C_Si–H complex near the interface between SiO2 and the polar faces of 4H-SiC, distance from interface 2 1.4 Å, within 4H-SiC, (000-1) C-face in contact with SiO2
functional: r2SCAN
remark: one site in one model; includes a wider rearrangement of the stack; its depth differs with its charge; not checked against measurements
binding energy with respect to atomic H (positive = exothermic binding), q = +2 → +2: 1.77 eV

Si on N's site with added H near the interface of Si3N4 on the polar faces of GaN, 3.9 Å deep in GaN, interface 1, Ga-face (0001) GaN/Si3N4
functional: HISS
remark: one site in one model; includes a wider rearrangement of the stack; its depth differs with its charge; not checked against measurements
binding energy with respect to atomic H (positive = exothermic binding), q = +3 → +3: 1.55 eV
binding energy with respect to atomic H (positive = exothermic binding), q = +2 → +2: 2.28 eV
binding energy with respect to atomic H (positive = exothermic binding), q = +1 → +1: 2.59 eV
binding energy with respect to atomic H (positive = exothermic binding), q = 0 → 0: 2.20 eV
energy released on binding a free H atom when EF lies at the top of the GaN valence band: 3.52 eV
energy gain on capture of a neutral H atom from vacuum (Fermi level at the centre of the GaN gap, positive if exothermic): 1.61 eV

Ga vacancy-H complex in the near-interface region of Al2O3 on (0001) GaN, 3.4 Å deep in GaN, interface 1, Ga-face (0001) GaN/Al2O3
functional: HISS
remark: one site in one model; not checked against measurements
binding energy with respect to atomic H (positive = exothermic binding), q = 0 → 0: 4.93 eV
binding energy with respect to atomic H (positive = exothermic binding), q = -1 → -1: 5.18 eV
binding energy with respect to atomic H (positive = exothermic binding), q = -2 → -2: 5.11 eV
binding energy with respect to free atomic hydrogen for a Fermi level at the GaN conduction-band edge (positive means favourable): 3.12 eV

Si dangling bond (Si_3≡Si•) with added H near the HfSiO4/Si(001) interface, 0.6 Å deep in Si, interface 2, bottom Si(001)/HfSiO4 interface
functional: HISS
remark: one site in one model; a lower structure may be missing; the same calculation in HSE06 missed its lab check
binding energy with respect to atomic H (positive = exothermic binding), q = 0 → 0: 3.51 eV
Eb vs. free H atom (EF = EV of Si, positive if bound): 3.31 eV
binding energy Eb with respect to a free H atom (EF at Si mid-gap, Eb > 0 if bound): 3.51 eV
hydrogen binding energy referenced to the free atom for a Fermi level at the silicon conduction band edge (positive when bound): 3.31 eV

nitrogen on the oxygen site with added hydrogen near the interface of a-SiO2 on a-InGaZnO4, 3.0 angstroms inside the InGaZnO4 (amorphous) from interface 1
functional: HISS
remark: one site in one model; includes a wider rearrangement of the stack; an unsure charge correction; the passivant doesn't stay bonded at the defect; not checked against measurements
binding energy with respect to atomic H (positive = exothermic binding), q = +5 → +5: 3.08 eV
energy released on binding a free H atom, with the Fermi level at the valence-band maximum of amorphous InGaZnO4: 6.18 eV
detachment energy of hydrogen as a free atom when the Fermi level lies at midgap of amorphous InGaZnO4: 4.40 eV

oxygen-vacancy–hydrogen complex near the interface of an amorphous HfO2 film on amorphous SiO2, 5.5 angstroms inside the HfO2 (amorphous) from interface 1
functional: HISS
remark: one site in one model; not checked against measurements
binding energy with respect to atomic H (positive = exothermic binding), q = +1 → +1: 3.77 eV
dissociation energy for release of a free H atom, EF = E_CBM of a-HfO2: 2.38 eV

S on As's site with added H near the interface of Al2O3 on As-terminated In0.5Ga0.5As(001), 4.0 Å into the In0.5Ga0.5As from interface 1, the upper As-terminated (001) face of In0.5Ga0.5As against Al2O3
functional: HISS
remark: one site in one model; not checked against measurements
binding energy with respect to atomic H (positive = exothermic binding), q = +1 → +1: 1.13 eV
binding energy with respect to atomic H (positive = exothermic binding), q = 0 → 0: 2.55 eV
energy gain on capture of a neutral H atom from vacuum (Fermi level at the centre of the In0.5Ga0.5As gap, positive if exothermic): 1.87 eV
binding energy with respect to free atomic hydrogen for a Fermi level at the In0.5Ga0.5As conduction-band edge (positive means favourable): 2.29 eV